First-principles data

According to optB88-vdW//rev-vdW-DF2, the reaction HfCp2Cl* → HfCp2* + Cl* on Si-terminated HfSi(210) (axes b < c < a) (remark: this method puts whole depositions too far uphill) has a reaction energy with each species adsorbed separately of 0.74 eV. According to RPBE//r2SCAN+rVV10, the etch step (*Si)2(*SiH)Si(OH) + OH(g) → Si-O-Si, with the radical bridging the two atoms whose bond has parted (OH• breaking the Si-Si back bond) on dimer-reconstructed Si(100)-(2×1) surface with each dimer atom capped by one H (cell area 1.18 nm²) (remark: not checked against measurements) has an energy change from the separated reactants to the product of -1.83 eV. At the r2SCAN+rVV10 level, the etch step (*N)2SiF2 + HBr(g) → (*N)SiBrF2 + *NH (HBr breaking the Si-N back bond; once the site has reacted with 1 HF; the site also has a dative bond to *NH2) on β-Si3N4(0001) with surface densities of 6.0 NH2/nm² and 6.0 NH/nm² (cell area 1.50 nm²) (remark: not checked against measurements; other bonds change too) shows a ΔE_rxn (separated reactants → product, most favourable site found) of -0.91 eV. At the r2SCAN+rVV10//rev-vdW-DF2 level, the reaction ZrBr* + H* → Zr* + HBr* on Al-terminated D023-ZrAl3(110) (remark: this method puts whole depositions too far uphill) shows a reaction energy with each species adsorbed separately of 2.80 eV. At the r2SCAN+rVV10//rev-vdW-DF2 level, adsorbed CH2NH2 splitting into adsorbed CH2 and NH2 on θ-CuAl2(101) (Al/Cu-terminated) (remark: not checked against measurements) shows a reaction energy with each species adsorbed separately of -0.61 eV. At the HSE06-D3(BJ)//r2SCAN+rVV10 with a ωB97M-V cluster correction level, the etch step (*Ge)GeH2F → *GeH + GeHF(g) (GeHF leaving) on slab of Ge(111) whose top-layer atoms are each capped with one H (in-plane cell area of 1.25 nm²) (remark: r2SCAN+rVV10 missed its lab check on desorption) shows a reaction energy to separated products of 1.60 eV. At the r2SCAN+rVV10//rev-vdW-DF2 level, splitting of chemisorbed CH3CC into adsorbed CH2CC and a hydrogen adatom on Al-terminated Ni2Al3(10-11) (remark: not checked against measurements) shows a reaction energy with each species adsorbed separately of -0.10 eV. At the RPBE//rev-vdW-DF2 level, cleavage of SiH2I2* into SiH2I* and I* on CsCl-structured RuSi(110) with Ru/Si termination and 5.1 preadsorbed I per nm² (A = 0.97 nm²) (remark: not checked against measurements) shows a reaction energy with each species adsorbed separately of -0.04 eV. According to rev-vdW-DF2//r2SCAN+rVV10, the etch step *Mg + *OH + HI(g) → *Mg-I + H2O(g) (HI turning OH into H2O) on hydroxylated MgO(111), with 13.1 bridging OH per nm² (0.91 nm² cell) (remark: not checked against measurements) has an overall reaction energy (isolated reactants to isolated products) of -0.37 eV. According to rev-vdW-DF2, the elementary step cyclo[CCCH2CH2CHCHCH2CH2]* → cyclo[CCCH2CH2CCHCH2CH2]* + H* on the Ir(100) surface (remark: not checked against measurements) has a reaction energy with each species adsorbed separately of -0.44 eV. At the optB88-vdW//rev-vdW-DF2 level, the reaction Co(iPr-amd)2* + H* → Co(iPr-amd)* + HiPr-amd* on Co/Si-terminated CoSi2(110) (HiPr-amd: N,N'-diisopropylacetamidine, iPr-amd: N,N'-diisopropylacetamidinate) (remark: this method puts whole depositions too far uphill) shows a reaction energy with each species adsorbed separately of -2.78 eV. According to RPBE//rev-vdW-DF2, the CH3CH2OH* → CH3CH2O* + H* step on ruthenium(0001) carrying 3.1 preadsorbed N,N'-dimethylacetamidinate (Me-amd) ligands per nm² (1.59 nm² cell, Me-amd: N,N'-dimethylacetamidinate) (remark: not checked against measurements) has a reaction energy with each species adsorbed separately of 0.14 eV. At the rev-vdW-DF2 on r2SCAN+rVV10 geometries level, the reaction Ge-Ge + H2S → Ge-SH + H-Ge of one molecule with one Ge-Ge bond in glassy GeSe (at one representative 2.72 Å bond, attacked Ge coordinated to 2 Se and 1 Ge, leaving Ge coordinated to 2 Se and 2 Ge at 114°, 115° and 127° to that bond) (remark: the same calculation in r2SCAN+rVV10 missed its lab check on reaction energies; a learned potential made the glass; other bonds change too; includes a lasting rearrangement of the glass) shows an overall reaction energy from the free gas molecule and guest-free glass to the product (negative if downhill) of 0.51 eV. According to RPBE//rev-vdW-DF2, the reaction Ru(Me-amd)* → Ru* + Me-amd* on Al/Ru-terminated RuAl(110) (Me-amd: N,N'-dimethylacetamidinate) (remark: this method puts whole depositions too far uphill) has a reaction energy with each species adsorbed separately of 0.57 eV. At the rev-vdW-DF2 level, C–SiCl bond scission in cyclo[CH(SiCl)CHCHCHCH]* giving (Cp)* + SiCl* on Mo/Si-terminated tetragonal MoSi2(110) (remark: not checked against measurements) shows a reaction energy with each species adsorbed separately of 0.27 eV. According to r2SCAN+rVV10//rev-vdW-DF2, the reaction Ni(CH2CHCH)* → Ni* + CH2CHCH* on Ni/Si-terminated NiSi(010) (axes b < a < c) (remark: this method puts whole depositions too far uphill) has a reaction energy with each species adsorbed separately of -0.20 eV. At the RPBE//rev-vdW-DF2 level, Al(N(CH3)2)2I* → Al(N(CH3)2)2* + I* on the Al/Cu-terminated η2-CuAl(001) surface (axis setting b < c < a) (remark: this method puts whole depositions too far uphill) shows a reaction energy with each species adsorbed separately of -0.03 eV. At the optB88-vdW//rev-vdW-DF2 level, F–P bond cleavage in adsorbed PF, leaving F* and P*, on NiAl(100) with Al termination (remark: not checked against measurements) shows a reaction energy with each species adsorbed separately of -1.97 eV. At the r2SCAN+rVV10//rev-vdW-DF2 level, splitting of Ir(CO)* into Ir* and CO* on Si-terminated IrSi(011), indexed with b < a < c, precovered by 15.3 Si per square nanometre (A = 1.57 nm²) (remark: this method puts whole depositions too far uphill; the surface itself rearranges; the layer rearranges into a lower form than its reference; an adsorbed state may be short-lived; the layer is metastable) shows a reaction energy with each species adsorbed separately of 0.17 eV. At the rev-vdW-DF2 on r2SCAN+rVV10 geometries level, the reaction Si-C + H2S → Si-SH + H-C of one molecule with one Si-C bond in amorphous SiC:H with a hydrogen content of 42 at.% (simulation cell Si40C44H60) (low-product bond of 1.89 Å, the attacked Si in 4-fold C coordination, the leaving C linked to 1 H and 3 Si at 84°, 113° and 116° to the bond) (remark: the same calculation in r2SCAN+rVV10 missed its lab check on reaction energies; the glass is a bond-switching model) shows an overall reaction energy from the free gas molecule and guest-free glass to the product (negative if downhill) of -1.02 eV. According to optB88-vdW//rev-vdW-DF2, splitting of chemisorbed SiHBr2 into adsorbed SiHBr and a bromine adatom on Si-terminated Mo5Si3(110) (remark: not checked against measurements) has a reaction energy with each species adsorbed separately of -0.40 eV. According to RPBE//r2SCAN+rVV10, the ligand transfer F* + TiCl4 → Cl* + TiFCl3, which hands Cl to a top Ga atom (originally bonded to 3 F and 2 O; already with 1 Cl in place of as many F) on fluorinated β-Ga2O3 (010) surface with an F coverage of 11.6 nm⁻² (cell area 1.37 nm²) (remark: not checked against measurements; the ligand ends on another atom; the surface is metastable, as it has a lower form) has a ΔE (most strongly bound state found → separated products) of -0.20 eV. At the RPBE//r2SCAN+rVV10 level, the ligand transfer F* + SiCl(CH3)3 → Cl* + SiF(CH3)3, which hands Cl to a top Hf atom (originally bonded to 5 F and 3 O) on surface-fluorinated monoclinic HfO2(-111) (F coverage: 18.3 atoms/nm²) (cell area 1.31 nm²) (remark: not checked against measurements; a surface atom is also pulled from its site; the product has a lower form; the starting site has a lower form; the surface is metastable, as it has a lower form) shows an overall reaction energy, separated reactants to separated products of -0.73 eV and an energy of the desorbed gaseous product relative to its adsorbed state of -1.25 eV. At the RPBE//rev-vdW-DF2 level, the reaction Ti(N(CH3)2)4* + H* → Ti(N(CH3)2)3* + HN(CH3)2* on Si/Ti-terminated C54-TiSi2(131) (axes a < b < c) (remark: this method puts whole depositions too far uphill) shows a reaction energy with each species adsorbed separately of -2.37 eV. At the RPBE//rev-vdW-DF2 level, the Langmuir–Hinshelwood reaction between N2H4* and I* giving NH2NH* and HI* on Mo/N-terminated beta-Mo2N(001) (remark: not checked against measurements) shows a reaction energy with each species adsorbed separately of 1.68 eV. According to RPBE//rev-vdW-DF2, SiFI* → SiI* + F* on Si/Ti-terminated Ti5Si3(0001) (remark: not checked against measurements; the program warned about an electronic state) has a reaction energy with each species adsorbed separately of -0.59 eV. According to RPBE//rev-vdW-DF2, the reaction Ni(iPr-amd)2* + H* → Ni(iPr-amd)* + HiPr-amd* on Si-terminated NiSi2(111) (HiPr-amd: N,N'-diisopropylacetamidine, iPr-amd: N,N'-diisopropylacetamidinate) (remark: this method puts whole depositions too far uphill) has a reaction energy with each species adsorbed separately of -2.35 eV. At the HSE06-D3(BJ)//r2SCAN+rVV10 level, the reaction O-H* + O-SnMe3* → (O)2SnMe2* + CH4 (later ligand exchange; following O-H* + SnMe4 → O-SnMe3* + CH4; the grafted Sn is bonded to one O of the surface) on a-SiO2 surface with an areal OH density of 4.1 × 10¹⁴ cm⁻² (simulation cell of area 1.45 nm²) (remark: not checked against measurements; one patch of a glass that a learned potential made) shows a ΔE_rxn to the separated products at the best site found of -0.29 eV. At the rev-vdW-DF2//r2SCAN+rVV10 level, the reaction Br* + H* → HBr(g) (recombinative desorption) at two neighbouring top atoms (C-Br and C-H) on otherwise H-covered diamond(111) surface (simulation cell of area 0.88 nm²) (remark: not checked against measurements; a structure isn't fully relaxed) shows a reaction energy to the separated products of 3.80 eV. According to RPBE//r2SCAN+rVV10, the reaction AlMe3 → AlMe2* + Me* (dissociative adsorption) on uncovered rutile TiO2(110) (surface supercell of 1.15 nm²) (remark: not checked against measurements; other bonds change too; sensitive to the slab's thickness) has an energy change on going from the separated reactants to the product of 0.01 eV. According to optB88-vdW//rev-vdW-DF2, the reaction SiH2I2* → SiHI2* + H* on Ni-terminated δ-Ni2Si(100) (axes b < a < c) precovered with 2.9 CH2CHCH2 per nm² (A = 1.05 nm²) (remark: not checked against measurements; the layer rearranges into a higher form than its reference, and a lower one may exist; it may split as it lands) has a reaction energy with each species adsorbed separately of -0.32 eV. According to rev-vdW-DF2, the reaction SiH3Cl* → SiH2Cl* + H* on Si-terminated Mo3Si(110) precovered with 17.7 F per nm² (1.35 nm² cell) (remark: not checked against measurements; the surface itself rearranges) has a reaction energy with each species adsorbed separately of 1.72 eV.